Formula  Space group  Method  Excess enthalpy over a mechanical mixture of Pm-3m NiAl and Pm-3m CoAl [meV/atom]
CoNiAl2  P4/mmm  MEAM (force field)  68.23